Compound, Symmetry, Case, Theory, Computed minimum direct energy gap [eV]
Bi2Se2ICl, Pmn21, on the lattice of Bi2S2ICl, HSE06@PBE, 2.350
tetragonal ordered Na0.5Li0.5Cl, P4/mmm, -4.5% (001) biaxial strain, PBEsol, 5.476
SrMgHfZrO6, Pmm2, at 8 GPa, vdW-DF-cx, 3.295
Ge3Si3N8, Imm2, +1.5% biaxial strain in the (100) plane, PBE, 2.071